| Crystal | System | Functional | Remark | Result |
|---|---|---|---|---|
| hydroxylated monoclinic HfO2(-111), with 2.3 terminal OH and 2.3 bridging OH per nm² | reaction [C6H6N]* + HfCl4 → Cl* + [C6H6N]HfCl3 at a full inhibitor layer of aniline (bound by aniline + OH* → C6H6N* + H2O; 4.6 per nm²), less one molecule per cell,, 1.31 nm² cell, gas at 10 Pa | transition-state theory on optB88-vdW//r2SCAN+rVV10 | not checked against measurements; from a constrained structure, not a true saddle; the top may be a constrained point on the way into the layer; with estimated vibrations | Arrhenius activation energy of the reaction from the adsorbed state (250 °C) 0.62 eV; log10 of the rate constant of the reaction from the adsorbed state in s⁻¹ (250 °C) 7.1; log10 of the reverse rate constant in s⁻¹ (250 °C) 9.4; log10 of the reaction probability per collision (250 °C) -4.9 |
| pristine TiN(100) | reaction [C6H5N]H* + Mn(iPr-amd)2 → [C6H5N]Mn(iPr-amd)* + HiPr-amd (Mn(iPr-amd)2 = bis(N,N'-diisopropylacetamidinato)manganese) at a full inhibitor layer of aniline (bound by aniline → C6H6N* + ½ H2; 4.5 per nm²), less one molecule per cell,, slab cell with a surface area of 1.78 nm² | r2SCAN+rVV10 | not checked against measurements | reaction energy (from the separated reactants to the adsorbed products) 1.67 eV |